Relaxed structures from a DFT study of one Kr atom in amorphous La2Si2O7

They can include metastable forms, forms that only their symmetry keeps from distorting, and reference structures, such as a clean host or a free molecule. Many lattices were held, and may come from another functional. Learned potentials proposed many of the starting structures, and made any amorphous part.

A cell of the film with one added Kr (1 Kr, 20 La, 70 O and 20 Si atoms), relaxed in r2SCAN+rVV10:
111
Lattice="11.6534 -0.298 -0.0912 -0.302 11.5676 0.1782 -0.0929 0.1776 11.7196" pbc="T T T"
O 10.62 2.708 0.03
O 0.955 4.805 0.106
La 6.49 5.567 0.132
O 1.135 7.407 0.134
O 4.794 3.479 0.315
O 1.435 2.257 0.534
La 8.262 2.065 0.749
Si 0.38 3.431 0.817
La 9.26 8.552 0.777
Kr 6.251 10.725 0.911
O 10.72 6.034 1.229
O 9.861 10.966 1.211
O 5.527 7.82 1.36
La 3.128 7.393 1.506
O 3.506 11.291 1.581
Si 5.372 3.001 1.735
O 6.151 1.604 1.803
O 6.568 4.081 2.026
O 7.658 6.548 2.087
O 0.197 3.838 2.414
O 3.748 5.525 2.532
Si 6.657 7.799 2.522
O 7.698 9.064 2.513
Si 9.983 -0.069 2.566
O 10.971 1.247 2.711
O 8.47 0.449 2.776
O 9.149 3.163 2.801
Si 10.963 6.455 2.801
O 10.336 7.962 2.877
O 4.327 2.981 2.995
O 2.751 9.164 3.008
Si 3.062 10.761 3.038
Si 10.656 2.79 3.189
O 0.875 6.903 3.346
O 1.588 11.417 3.311
Si 4.013 4.471 3.697
La 7.829 4.889 3.797
O 10.278 5.435 3.84
O 10.228 10.464 3.842
La 6.449 0.779 4.081
O 6.227 7.676 4.079
La 0.556 9.414 4.121
O 4.101 11.196 4.172
La 1.749 1.697 4.477
O 2.667 4.07 4.556
O 11.142 2.819 4.744
O 5.227 4.853 4.701
La 8.593 8.965 4.704
La 0.778 5.232 5.197
O 7.165 2.525 5.556
O 8.03 11.158 5.624
O 8.215 6.739 5.669
O 10.635 8.451 5.76
O 3.458 1.645 5.851
O 0.968 10.955 5.956
O 8.761 4.335 6.189
La 5.714 6.943 6.271
O 1.246 7.602 6.415
O 5.653 11.181 6.392
O 3.373 6.106 6.467
La 9.621 1.468 6.552
Si 9.061 5.855 6.718
O 10.714 6.019 6.651
O 3.681 8.684 6.662
Si 7.392 3.532 6.827
Si 11.353 7.535 6.838
O 0.617 1.515 6.905
La 3.992 3.68 6.872
Si 7.088 10.711 6.894
La 3.431 11.077 6.893
O 6.252 4.613 7.13
Si 2.76 7.454 7.084
O 1.558 3.913 7.176
O 7.3 9.125 7.176
Si 0.264 11.408 7.37
O 10.35 10.945 7.608
O 7.959 0.138 7.9
Si 0.665 2.826 7.952
O 10.771 2.985 7.954
O 8.072 2.788 8.063
O 8.665 6.142 8.239
O 11.253 8.068 8.311
O 1.327 10.942 8.497
O 4.363 1.954 8.615
O 5.194 7.117 8.711
O 2.59 7.309 8.741
La 8.985 8.516 9.044
O 4.663 10.829 9.036
O 3.675 4.85 9.155
O 1.112 2.301 9.406
Si 3.889 6.418 9.413
Si 7.887 0.258 9.546
Si 4.986 0.754 9.48
La 9.459 4.16 9.618
O 6.513 1.048 9.999
La 1.04 9.161 10.097
O 7.548 10.258 10.132
O 9.083 1.097 10.22
O 10.688 6.101 10.352
La 5.519 8.907 10.362
La 2.992 3.107 10.607
O 10.481 9.48 10.651
O 3.975 0.742 10.795
La 11.355 0.495 10.917
O 7.632 7.69 10.901
O 4.091 6.78 10.984
O 7.834 4.106 11.183
O 3.391 9.599 11.373
O 1.345 11.126 11.555
Si -0.031 6.382 11.727
Si 2.932 11.097 11.814

A cell of the film with one added Kr (1 Kr, 20 La, 70 O and 20 Si atoms), relaxed in r2SCAN+rVV10:
111
Lattice="11.6534 -0.298 -0.0912 -0.302 11.5676 0.1782 -0.0929 0.1776 11.7196" pbc="T T T"
O 10.605 2.759 0.027
Si 11.421 6.093 0.037
O 0.726 5.044 0.19
La 6.445 5.535 0.206
O 4.819 3.375 0.288
O 0.851 7.593 0.26
O 1.466 2.495 0.43
La 8.241 2.045 0.772
Si 0.341 3.576 0.805
La 9.198 8.66 0.761
O 9.897 11.001 1.221
O 10.467 6.08 1.366
O 5.369 8 1.38
La 3.006 7.352 1.458
O 3.677 11.13 1.573
O 6.122 1.393 1.711
Si 5.401 2.829 1.683
O 6.655 3.861 1.973
O 7.401 6.586 2.211
O 0.205 3.888 2.431
O 3.836 5.474 2.38
O 7.578 9.203 2.375
Si 6.514 7.958 2.536
Si 10.024 -0.031 2.572
O 11.036 1.269 2.68
O 8.513 0.482 2.8
O 9.187 3.167 2.788
Si 10.834 6.506 2.901
O 4.381 2.916 2.963
O 10.218 8.018 2.955
O 2.737 9.097 3.002
Si 3.146 10.676 3.034
Si 10.687 2.795 3.189
O 0.777 6.933 3.348
O 1.706 11.427 3.267
Si 4.069 4.451 3.59
La 7.79 4.825 3.786
O 10.216 5.455 3.937
O 10.249 10.521 3.871
La 6.469 0.688 4.07
O 6.167 7.966 4.13
La 0.557 9.445 4.069
O 4.168 11.073 4.198
La 1.817 1.695 4.464
O 2.717 4.095 4.456
O 5.276 4.875 4.588
O 11.169 2.813 4.742
La 8.587 8.976 4.659
La 0.798 5.215 5.157
O 7.178 2.507 5.498
O 8.194 6.726 5.622
O 10.654 8.473 5.728
O 8.045 11.118 5.691
O 3.543 1.619 5.815
O 1.047 10.868 5.914
O 8.796 4.306 6.153
La 5.76 7.025 6.278
O 1.268 7.61 6.437
La 9.646 1.377 6.549
O 3.397 6.104 6.469
O 3.741 8.681 6.542
O 5.702 11.189 6.467
Si 9.076 5.84 6.646
O 10.721 6.039 6.582
O 0.628 1.407 6.808
Si 7.425 3.503 6.772
La 4.064 3.68 6.802
Si 11.356 7.555 6.81
La 3.481 11.048 6.909
O 1.607 3.721 6.996
Si 2.81 7.488 7.041
Si 7.115 10.654 6.973
O 6.297 4.603 7.055
O 7.323 9.062 7.206
Si 0.285 11.313 7.3
O 10.372 10.866 7.519
Si 0.718 2.691 7.867
O 8.076 2.74 8.017
O 10.823 2.836 7.976
O 8.005 -0.015 8.052
O 8.692 6.09 8.182
O 11.222 8.029 8.307
O 1.343 10.886 8.451
O 4.471 1.956 8.639
O 2.761 7.446 8.709
O 5.343 7.2 8.762
O 3.805 4.916 9.082
Kr 0.78 5.502 9.078
La 8.958 8.365 9.139
O 4.712 10.814 9.076
O 1.249 2.186 9.3
Si 4.015 6.487 9.379
Si 5.029 0.735 9.526
La 9.378 4.119 9.599
Si 7.915 0.193 9.693
O 6.534 0.977 10.146
La 0.98 9.227 10.115
O 9.1 1.121 10.267
La 3.068 3.128 10.5
O 10.291 6.379 10.546
O 7.573 10.251 10.463
La 5.514 8.959 10.579
O 10.452 9.581 10.607
O 3.963 0.724 10.799
La 11.389 0.585 10.931
O 4.095 6.771 10.984
O 7.532 7.656 11.007
O 7.795 4.103 11.144
O 3.274 9.57 11.331
O 1.339 11.197 11.654
Si 2.935 11.084 11.838

A cell of the film with one added Kr (1 Kr, 20 La, 70 O and 20 Si atoms), relaxed in r2SCAN+rVV10:
111
Lattice="11.6534 -0.298 -0.0912 -0.302 11.5676 0.1782 -0.0929 0.1776 11.7196" pbc="T T T"
La 6.395 5.619 0.12
O 4.876 3.503 0.287
O 1.391 2.409 0.383
La 8.224 2.281 0.65
Si 0.274 3.53 0.617
La 9.122 8.697 0.702
O 10.621 6.243 1.142
O 10.309 10.828 1.207
O 5.336 7.931 1.381
La 2.997 7.4 1.47
O 6.072 1.453 1.596
O 3.743 10.985 1.627
Si 5.412 2.927 1.686
O 6.7 3.913 1.945
O 8.55 0.376 2.15
O 0.154 3.987 2.186
O 7.493 6.678 2.151
Si 10.108 -0.026 2.389
O 7.365 9.313 2.374
O 3.72 5.563 2.541
Si 6.468 7.91 2.53
O 11.008 1.321 2.649
O 9.215 3.23 2.694
Si 10.845 6.588 2.739
O 4.386 3.005 2.93
O 10.155 8.076 2.854
Si 10.739 2.895 3.07
O 2.606 9.14 3.089
Si 2.975 10.71 3.055
La 6.083 11.213 3.095
O 0.769 7.053 3.218
O 1.588 11.517 3.206
Si 4.099 4.483 3.664
La 7.812 4.903 3.739
O 10.198 5.527 3.747
O 10.019 10.609 3.865
O 6.138 7.935 4.113
La 0.425 9.541 4.082
O 4.033 11.143 4.195
La 1.734 1.722 4.576
O 11.363 3.003 4.559
O 2.801 4.032 4.562
O 5.356 4.917 4.601
La 8.568 8.932 4.682
Kr 8.326 1.421 4.813
La 0.917 5.311 5.046
O 8.182 6.756 5.635
O 10.618 8.328 5.6
O 6.318 10.554 5.907
O 0.848 10.954 5.986
O 3.329 1.564 6.054
O 8.503 4.274 6.126
O 6.261 2.567 6.316
O 1.239 7.578 6.325
O 3.4 6.17 6.425
La 5.697 7.002 6.396
O 10.684 5.929 6.531
Si 9.018 5.766 6.612
Si 11.33 7.459 6.718
O 3.653 8.747 6.728
O 8.786 10.174 6.768
La 3.937 11.132 6.752
O 0.626 1.551 6.894
La 4.128 3.653 6.863
O 1.56 3.983 7.019
Si 7.195 3.594 7.099
Si 2.731 7.488 7.064
Si 7.228 10.278 7.21
O 6.266 4.894 7.406
La 9.723 1.087 7.485
Si 0.675 11.508 7.514
Si 0.762 2.913 7.886
O 6.824 8.907 7.976
O 7.641 -0.033 8.137
O 10.866 3.02 8.066
O 8.723 6.099 8.148
O 8.127 2.927 8.24
O 11.268 8.057 8.171
O 1.973 10.989 8.326
O 11.071 11.047 8.471
O 2.465 7.318 8.712
O 5.037 7.065 8.767
O 4.563 2.144 8.857
O 4.865 11.011 9.048
O 3.489 4.851 9.092
La 9.062 8.3 9.105
O 1.309 2.322 9.28
Si 3.716 6.396 9.434
Si 5.11 0.865 9.631
La 9.543 4.336 9.606
Si 7.834 0.132 9.785
O 9.231 0.926 9.948
La 1.037 9.297 9.937
La 5.523 8.884 10.21
O 6.613 1.081 10.332
O 10.457 6.454 10.294
La 3.06 3.146 10.583
O 10.479 9.36 10.675
O 7.529 10.262 10.667
La 11.497 0.496 10.842
O 4.069 0.735 10.912
O 7.526 7.619 10.895
O 3.925 6.684 11.02
O 7.867 4.329 11.12
O 3.414 9.569 11.231
O 0.527 5.095 11.52
O 10.446 2.824 11.617
Si -0.182 6.597 11.608
O 1.452 11.143 11.635
O 1.019 7.662 11.687
Si 3.043 11.027 11.816

A cell of the film with one added Kr (1 Kr, 20 La, 70 O and 20 Si atoms), relaxed in r2SCAN+rVV10:
111
Lattice="11.6534 -0.298 -0.0912 -0.302 11.5676 0.1782 -0.0929 0.1776 11.7196" pbc="T T T"
La 6.374 5.597 0.116
O 4.76 3.53 0.319
O 1.357 2.398 0.376
Si 0.268 3.568 0.527
La 8.229 2.167 0.741
La 8.993 8.679 0.738
O 10.643 6.221 1.108
O 9.897 10.979 1.203
La 3.002 7.395 1.442
O 5.339 7.918 1.368
O 3.68 11.081 1.543
O 6.088 1.501 1.635
Si 5.405 2.954 1.661
O 6.68 3.96 1.936
O 0.138 4.063 2.073
O 7.502 6.718 2.057
Si 9.986 0.039 2.505
O 10.973 1.376 2.538
O 3.709 5.505 2.49
Si 6.473 7.969 2.525
O 7.446 9.29 2.455
O 8.439 0.493 2.675
O 9.224 3.285 2.717
Si 10.899 6.617 2.687
O 10.233 8.112 2.808
O 4.489 2.975 3.014
Si 10.78 2.966 2.984
Si 3.141 10.712 3.024
O 2.727 9.144 3.061
O 0.831 7.069 3.166
O 1.73 11.5 3.297
Si 4.101 4.487 3.661
La 7.841 5.022 3.671
O 10.254 5.574 3.718
O 10.196 10.63 3.856
La 6.36 0.895 3.955
O 6.178 7.802 4.113
La 0.53 9.532 4.073
O 4.206 11.127 4.16
O 11.52 3.07 4.421
O 2.8 4.012 4.541
La 1.747 1.71 4.59
O 5.315 4.977 4.614
La 8.569 9.031 4.611
La 0.956 5.355 5.028
Kr 9.286 1.51 5.115
O 6.622 2.562 5.636
O 8.225 6.823 5.609
O 10.645 8.417 5.592
O 3.52 1.56 5.908
O 8.601 4.328 6.019
O 1.029 10.912 6.051
O 6.235 10.873 6.109
La 5.708 6.912 6.321
O 1.251 7.64 6.321
O 3.32 6.092 6.397
O 10.709 5.982 6.5
Si 9.055 5.81 6.558
Si 11.332 7.517 6.699
O 3.72 8.638 6.684
Si 7.307 3.485 6.786
La 4.066 3.646 6.85
O 8.711 10.238 6.769
La 3.802 10.996 6.757
O 0.612 1.482 6.93
O 1.548 3.896 7.001
Si 2.732 7.438 7.051
O 6.252 4.64 7.22
Si 7.175 10.312 7.29
Si 0.724 11.471 7.56
La 9.752 0.881 7.821
Si 0.691 2.886 7.889
O 6.769 8.876 7.914
O 8.063 2.727 7.988
O 10.794 3.002 8.024
O 8.666 6.053 8.091
O 11.235 8.028 8.182
O 2.023 11.027 8.412
O 11.145 10.881 8.51
O 7.368 11.403 8.532
O 4.547 2.088 8.735
O 5.057 6.944 8.706
O 2.483 7.297 8.695
O 4.835 10.951 9
O 3.451 4.803 9.076
La 9.014 8.216 9.12
O 1.197 2.31 9.308
Si 3.72 6.346 9.401
La 9.364 4.255 9.547
Si 5.028 0.811 9.566
Si 7.71 0.067 9.988
La 0.957 9.308 9.953
O 9.086 0.902 10.205
La 5.445 8.83 10.195
O 10.396 6.342 10.261
O 6.468 1.051 10.37
La 3.018 3.091 10.553
O 10.38 9.342 10.699
O 3.9 0.712 10.77
O 7.478 7.544 10.812
O 7.352 10.213 10.879
La 11.441 0.497 11.047
O 3.946 6.684 10.976
O 7.761 4.153 11.105
O 3.337 9.56 11.204
O 0.597 5.102 11.436
O 10.431 2.881 11.54
Si -0.197 6.564 11.548
O 0.989 7.651 11.63
O 1.355 11.099 11.677
Si 2.967 11.021 11.794

A cell of the film with one added Kr (1 Kr, 20 La, 70 O and 20 Si atoms), relaxed in r2SCAN+rVV10:
111
Lattice="11.8269 -0.1896 -0.4347 -0.1991 11.0832 0.3887 -0.4164 0.3654 11.9932" pbc="T T T"
La 5.654 4.33 0.047
O 5.362 -0.01 0.235
O 10.245 5.557 0.312
O 0.623 3.922 0.809
O 4.793 6.616 0.882
Si 2.236 4.3 1.225
La 11.167 1.066 1.343
La 7.387 9.967 1.292
O 8.65 0.974 1.684
O 6.452 2.622 1.764
O 9.853 8.083 1.782
O 2.908 2.964 1.863
O 6.96 7.72 1.964
La 8.693 5.994 2.126
O 0.973 8.927 2.125
La 4.367 1.153 2.162
Si 5.656 6.835 2.248
Si 7.844 2.137 2.492
O 2.037 5.295 2.511
O 1.58 0.532 2.616
O 8.952 3.428 2.599
O 6.138 5.324 2.583
O 5.752 10.177 3.033
O 10.732 10.297 3.045
O 11.467 2.547 3.116
O 4.649 7.613 3.245
Si 9.907 8.879 3.204
O 3.233 9.871 3.221
Si 1.535 10.016 3.195
O 10.772 5.185 3.289
Si 10.342 3.629 3.546
O 8.425 9.397 3.607
La 0.938 6.93 3.71
Si 4.649 9.172 3.662
O 7.448 1.733 4.016
O 4.331 2.171 4.139
La 2.128 3.081 4.267
O 10.665 7.95 4.315
La 5.84 3.9 4.62
O 8.365 6.238 4.693
O 1.182 9.464 4.684
O 9.931 3.515 5.093
O 4.897 9.295 5.248
La 7.044 10.474 5.188
O 3.629 4.606 5.293
O 2.659 7.122 5.529
O 1.082 5.145 5.632
La 11.032 10.211 5.602
La 10.503 5.663 5.996
O 6.069 6.012 6.029
Si 7.556 6.701 6.025
Si 2.599 5.597 6.088
La 2.869 9.353 6.314
O 11.548 1.286 6.409
O 7.34 8.289 6.413
O 8.962 10.902 6.365
O 2.22 2.329 6.554
O 7.183 3.345 6.553
La 9.31 2.005 6.81
Si 1.255 1.243 7.284
O 8.478 6.13 7.304
O 1.224 10.714 7.344
O 10.489 8.786 7.356
O 3.881 11.05 7.648
O 3.018 5.487 7.682
O 10.475 3.917 7.808
O 6.572 11.081 7.85
Si 5.365 0.545 7.976
O 5.362 2.221 7.994
Si 6.564 3.366 8.019
La 5.092 6.908 7.979
La 8.381 9.466 8.344
O -0.064 6.76 8.401
O 3.138 8.305 8.406
Si 11.121 7.924 8.566
La 3.121 3.253 8.671
O 5.967 4.692 8.704
O 1.786 1.345 8.825
O 9.534 0.378 8.854
O 7.837 2.849 8.989
Si 11.419 3.674 9.087
O 1.14 4.273 9.436
O 6.955 7.723 9.371
O 4.931 0.278 9.579
O 11.361 2.12 9.58
La 8.444 5.642 9.645
O 9.857 7.678 9.603
La 2.429 10.17 9.632
La 1.855 6.584 9.931
O 0.406 8.888 9.912
Si 10.306 0.999 10.099
O 10.65 4.606 10.243
O 4.397 6.567 10.361
Si 7.867 2.536 10.637
O 4.569 2.656 10.796
Si 5.256 1.194 10.915
O 6.9 1.268 10.902
O 9.335 1.987 11.047
Si 6.978 8.034 10.988
O 7.463 3.922 11.295
O 2.862 8.538 11.296
O 8.105 9.134 11.338
O 5.545 8.77 11.372
Si 4.24 7.775 11.46
O 10.685 11.056 11.595
Kr 1.885 1.147 11.702
Si 11.162 5.306 11.663
O 7.12 6.555 11.652
O 0.295 6.756 11.791
La 10.769 8.598 11.769
O 2.683 5.065 11.91

A cell of the film with one added Kr (1 Kr, 20 La, 70 O and 20 Si atoms), relaxed in r2SCAN+rVV10:
111
Lattice="11.8269 -0.1896 -0.4347 -0.1991 11.0832 0.3887 -0.4164 0.3654 11.9932" pbc="T T T"
La 5.841 4.299 0.109
O 4.74 10.997 0.382
O 10.59 5.884 0.574
O 3.558 3.788 0.769
O 0.756 4.111 0.759
O 4.803 6.573 0.836
La 7.502 9.98 1.227
La 11.511 1.01 1.259
O 9.714 8.755 1.404
Kr 2.044 7.976 1.502
Si 2.162 3.849 1.592
O 8.62 0.936 1.735
O 6.444 2.588 1.672
O 7.006 7.737 1.838
La 4.201 1.326 1.866
O 1.932 2.3 2.092
O 1.161 10.727 2.122
Si 5.69 6.894 2.191
La 8.883 6.195 2.309
Si 7.815 2.132 2.465
O 8.886 3.45 2.611
O 6.183 5.412 2.621
O 2.11 4.83 2.884
O 5.779 10.306 2.914
Si 9.954 9.042 3.001
O 4.679 7.789 3.104
O 11.334 2.342 3.198
O 10.843 10.377 3.235
O 10.787 4.995 3.444
O 3.283 10.12 3.365
Si 10.253 3.458 3.598
O 10.586 7.657 3.574
Si 4.695 9.333 3.62
O 8.475 9.387 3.566
Si 1.616 10.329 3.595
O 4.256 2.325 3.849
La 0.937 6.615 3.932
O 7.345 1.817 3.993
O 1.698 0.383 4.367
O 1.216 8.962 4.388
La 2.062 2.81 4.587
La 5.808 3.899 4.57
O 8.418 6.258 4.659
La 7.096 10.572 5.051
O 9.842 3.365 5.158
O 4.947 9.359 5.211
O 3.681 4.437 5.541
La 11.123 10.506 5.59
O 2.78 6.999 5.686
O 1.109 5.048 5.807
O 6.08 6.072 5.913
Si 7.557 6.764 5.939
La 10.423 5.508 6.011
Si 2.645 5.475 6.225
La 2.836 9.396 6.241
O 7.371 8.354 6.274
O 9.001 11.027 6.263
O 7.206 3.37 6.57
La 9.24 1.97 6.938
O 2.259 2.337 6.932
O -0.235 1.547 7.072
O 10.445 8.864 7.136
O 8.453 6.184 7.216
O 6.819 0.161 7.288
Si 1.264 1.226 7.587
O 1.254 10.722 7.562
O 3.914 11.031 7.553
Si 5.38 0.612 7.827
O 3.007 5.436 7.834
O 5.244 2.283 7.872
La 5.055 6.858 7.856
Si 6.511 3.333 7.999
O 10.282 4.081 7.991
O -0.067 6.869 8.126
La 8.324 9.459 8.191
Si 11.103 8.014 8.332
O 3.204 8.344 8.313
O 6.046 4.706 8.689
O 9.594 0.272 8.794
La 3.08 3.283 8.931
O 7.686 2.655 9.014
O 1.779 1.291 9.15
Si 11.297 3.774 9.22
O 6.901 7.664 9.187
O 5.068 0.296 9.438
O 9.837 7.691 9.362
O 11.252 2.189 9.539
La 8.391 5.567 9.474
O 1.013 4.391 9.566
La 1.8 6.73 9.608
O 0.388 8.941 9.707
La 2.558 10.197 9.676
Si 10.338 0.943 10.034
O 4.297 6.329 10.349
O 10.507 4.613 10.443
Si 7.837 2.419 10.671
O 4.632 2.659 10.718
Si 5.189 1.146 10.843
Si 6.983 8.009 10.795
O 9.281 1.773 11.025
O 8.064 9.188 11.005
O 6.817 1.216 11.096
O 2.89 8.402 11.122
O 5.516 8.638 11.2
O 7.567 3.86 11.273
O 0.306 6.816 11.433
Si 4.247 7.616 11.351
La 10.57 8.659 11.434
O 10.882 11.031 11.43
O 7.278 6.573 11.493
Si 11.259 5.467 11.664

A cell of the film with one added Kr (1 Kr, 20 La, 70 O and 20 Si atoms), relaxed in r2SCAN+rVV10:
111
Lattice="11.8269 -0.1896 -0.4347 -0.1991 11.0832 0.3887 -0.4164 0.3654 11.9932" pbc="T T T"
O 5.03 0.041 -0.008
La 5.745 4.387 -0.004
O 10.226 5.663 0.173
O 0.658 4.063 0.751
O 4.866 6.669 0.948
La 0.504 1.554 1.08
Si 2.319 4.16 1.166
La 6.835 9.886 1.16
Kr 9.677 0.129 1.253
O 2.573 2.566 1.446
O 2.016 0.027 1.819
O 6.247 2.754 1.828
O 9.956 7.913 1.931
La 4.314 1.029 2.144
La 8.764 5.909 2.092
O 6.952 7.799 2.192
O 0.924 8.607 2.209
Si 5.712 6.786 2.346
O 7.289 0.502 2.402
O 8.903 2.919 2.482
O 2.357 4.883 2.611
O 6.298 5.302 2.564
Si 7.448 2.099 2.736
O 11.547 2.27 2.784
O 5.055 9.813 2.808
O 10.716 4.857 2.993
O 11.4 9.921 3.065
Si 10.363 3.285 3.291
Si 10.377 8.617 3.328
Si 1.29 9.957 3.256
La 1.364 6.759 3.547
O 4.625 7.235 3.461
Si 4.34 8.801 3.834
O 2.711 8.976 3.759
O 4.107 2.288 3.986
O 9.153 9.355 4.084
O 7.201 2.116 4.34
O 11.272 7.638 4.314
La 2.029 2.91 4.523
La 5.715 4.019 4.668
O 8.51 6.295 4.676
O 1.452 10.797 4.769
O 10.117 3.252 4.893
La 7.117 10.333 4.995
O 4.859 9.21 5.31
O 3.59 4.512 5.572
La 11.004 10.449 5.588
O 1.095 5.104 5.677
O 2.704 7.103 5.658
La 10.593 5.57 5.844
O 6.145 6.129 5.99
Si 7.658 6.755 6.002
Si 2.565 5.598 6.227
O 7.434 8.356 6.347
La 2.706 9.483 6.327
O 8.865 11.038 6.255
O 11.506 1.323 6.618
O 7.195 3.618 6.59
La 9.124 2.094 6.687
O 2.158 2.295 6.769
O 8.574 6.204 7.272
O 10.486 8.985 7.351
Si 1.189 1.229 7.549
O 1.153 10.704 7.637
O 3.849 11.096 7.586
O 6.562 11.197 7.657
Si 5.358 0.654 7.802
O 5.283 2.336 7.768
O 10.415 3.904 7.794
O 2.965 5.596 7.821
La 5.053 7.013 7.922
Si 6.48 3.472 7.996
O -0.111 6.869 8.283
La 8.372 9.58 8.272
Si 11.114 8.036 8.502
O 3.168 8.403 8.471
O 9.586 0.496 8.699
La 3.126 3.334 8.716
O 5.889 4.774 8.727
O 7.649 2.775 8.968
Si 11.416 3.754 9.039
O 1.802 1.374 9.073
O 6.954 7.806 9.329
O 5.073 0.414 9.439
O 1.12 4.384 9.363
La 8.494 5.734 9.575
O 9.859 7.788 9.563
La 1.827 6.702 9.846
La 2.488 10.227 9.764
O 0.451 8.884 9.885
Si 10.36 1.057 9.962
O -0.381 2.447 10.139
O 10.697 4.742 10.176
O 4.379 6.584 10.375
Si 7.839 2.559 10.604
O 4.575 2.777 10.668
Si 5.201 1.307 10.807
O 9.316 1.986 10.879
Si 6.97 8.083 10.945
O 6.826 1.376 11.113
O 7.538 3.982 11.244
O 5.494 8.779 11.332
O 10.911 11.103 11.343
O 2.829 8.512 11.381
O 8.031 9.207 11.394
Si 4.208 7.749 11.495
Si 11.179 5.435 11.599
O 7.106 6.62 11.633
O 0.356 6.858 11.835
La 10.792 8.639 11.822
O 2.814 5.018 11.947

A cell of the film with one added Kr (1 Kr, 20 La, 70 O and 20 Si atoms), relaxed in r2SCAN+rVV10:
111
Lattice="11.8146 0.2902 0.0813 0.3112 12.132 0.1225 0.0809 0.1179 11.0929" pbc="T T T"
Si 0.503 2.486 0.055
O 7.042 2.546 0.172
O 4.003 8.582 0.243
O 6.632 8.276 0.374
La 8.554 6.869 0.564
Si 5.23 7.478 0.57
O 10.081 8.765 0.721
O 10.911 11.248 0.679
O 11.158 1.889 0.819
La 3.426 3.087 1.025
Si 3.576 10.008 1.004
O 1.057 3.559 1.127
O 4.918 10.851 1.256
La 0.642 5.83 1.431
O 7.895 11.69 1.411
Si 7 3.283 1.668
O 7.421 4.863 1.651
La 0.904 11.907 1.907
O 5.511 2.831 2.138
O 3.194 5.183 2.204
O 5.068 7.181 2.174
O 2.848 9.668 2.443
La 5.722 0.341 2.593
O 2.945 1.143 2.57
O 8.091 2.533 2.624
La 9.64 10.348 2.615
O 1.367 7.462 2.68
O 8.377 7.809 2.817
O 12.03 10.112 3.05
Si 4.209 6.082 3.054
O 10.727 5.858 3.175
Si 1.529 8.926 3.237
O 10.349 12.365 3.349
O 6.764 9.942 3.423
Kr 0.132 2.573 3.812
O 5.37 5.179 3.84
La 7.893 5.598 3.906
Si 7.555 8.654 3.942
Si 2.785 0.398 4.016
O 3.63 6.997 4.234
O 1.678 11.766 4.19
O 4.4 11.575 4.323
La 4.628 9.188 4.397
O 6.738 0.596 4.637
La 9.057 1.6 4.574
Si 10.934 5.913 4.782
O 6.659 7.628 4.768
O 2.03 8.979 4.791
O 8.819 9.325 4.862
O 4.569 3.125 5.172
O 2.695 1.402 5.32
O 0.566 5.218 5.349
O 10.776 7.512 5.274
Si 5.305 4.557 5.366
O 9.67 5.05 5.392
O 6.882 4.335 5.703
Si 9.709 8.504 5.96
Si 6.382 0.513 6.209
Si 3.819 2.152 6.205
La 2.388 6.822 6.177
La 0.927 10.509 6.246
O 4.472 5.397 6.451
O 10.822 12.302 6.579
O 4.947 1.084 6.748
O 4.626 9.216 6.736
O 7.733 1.185 6.817
O 8.721 7.575 6.844
O 10.334 2.699 6.865
O 10.434 9.547 6.933
O 6.66 11.066 6.882
La 0.669 3.576 7.16
O 1.23 8.376 7.422
O 3.078 2.765 7.49
Si 10.868 1.323 7.582
La 8.428 4.008 7.57
Si 5.672 9.953 7.689
O 0.626 1.256 7.773
La 9.049 11.322 7.927
O 2.313 10.995 7.965
O 1.305 5.569 8.122
Si 7.835 7.583 8.229
O 10.478 5.213 8.319
O 7.139 6.144 8.295
O 6.89 8.949 8.26
O 3.378 6.914 8.645
La 11.262 7.587 8.682
O 6.464 3.2 8.762
La 5.057 5.136 8.809
O 10.02 0.875 8.882
La 2.868 0.643 8.955
O 5.031 10.65 9.005
La 2.487 9.159 9.264
Si 2.253 5.977 9.402
O 8.914 7.772 9.416
O 7.087 0.681 9.629
O 11.704 9.698 9.732
Si 10.483 4.589 9.835
Si 6.294 2.076 9.919
O 9.216 3.625 9.937
O 11.873 3.674 9.874
O 2.951 4.716 10.106
O 9.186 10.636 10.104
O 4.736 1.873 10.329
O 1.329 6.965 10.309
O 1.838 1.636 10.817
O 5.317 6.269 10.806
Si 10.584 10.103 10.803
La 6.816 10.645 10.784
O 10.618 5.809 10.901
La 9.163 1.223 11.115
O 2.566 10.851 11.156
